Au2LuMg in Fm-3m by DFT (r2SCAN) => crystal density 12.56 g/cc, decomposition energy (negative if stable) -27 meV/atom, atomisation energy per atom 4.02 eV per atom, density of states at the Fermi level 0.42 per eV per atom
NiS6V3 in P-1, double counting: fixed, kelvin: 600 by PBEsol+DMFT at 600 K with a fixed double counting, paramagnetic => DMFT spectral gap in the paramagnetic state 0.0 eV, correlation-induced mass enhancement calculated with DMFT 1.9, DMFT Sommerfeld coefficient per mole of formula units 43.8 mJ/(mol K²), largest screened local moment along one axis from paramagnetic DMFT 0.8 μ_B, maximum instantaneous local moment along a single axis (DMFT) 1.99 μ_B